Calculated properties

Task: estimate the r²SCAN result for Fe₂Li₁₁N₇ in C2, no. 5.
Answer: magnetic moment 0.00 μB/atom

Q: What does r²SCAN give for Ru2HfSi in Fm-3m?
A: The magnetic moment is 0.00 μB/atom.